orthorhombic copper peroxide (#63) was studied in LDA (VWN), where its near-Fermi-level density of states (DOS, window half-width ≈ 0.2 eV) equals 0.963 states/eV per atom.

Ta12Os3Ru (I4/mmm) was studied in GGA-PBEsol, where its near-Fermi-level density of states (DOS, window half-width ≈ 0.4 eV) equals 0.508 states/eV per atom.

Within LDA (VWN), MnFeGe (Pmmn) is found to have a net magnetization of 1.63 μB per atom.

tetragonal intermetallic BaAu$_{4}$Bi$_{4}$ (#87) (in the CaAu$_{4}$Bi$_{4}$ lattice) was studied in GGA-PBEsol, where its near-Fermi-level density of states (DOS, window half-width ≈ 0.2 eV) equals 0.361 states/eV per atom, its C11 equals 44.68 GPa, its C12 equals 80.89 GPa, its C13 equals 66.87 GPa, its C33 equals 121.9 GPa and its C44 equals 11.01 GPa.